Computed values

C$_{5}$H$_{12}$Se$_{4}$ in I$\bar{4}$ by r2SCAN+rVV10 -> atomic volume 12.4 Å³ per atom